YSc2SbTe3 [P21/m], (001) slab
functional: r2SCAN
remark: on (001), O next to Y, H to Te and Y, at a higher saddle than the lowest, with the bond at 1.70 Å
DFT-r2SCAN transition-state energy for bond cleavage in H2O: 0.094 eV

Mn3CoB4 [Pm], (101) slab
functional: r2SCAN
remark: on the MnB side of (101), O next to Mn, H to B and Mn, at a higher saddle than the lowest, with the bond at 1.35 Å
DFT-r2SCAN transition-state energy for bond cleavage in H2O: 0.088 eV